DFT results

Q: What does ωB97X-D3(BJ) give for gaseous FeH2(CO)4⁻ (doublet, rearranged, anion of: tetracarbonyldihydridoiron)?
A: The smallest Fe–H separation is 1.553 Å and the smallest Fe–C separation is 1.779 Å.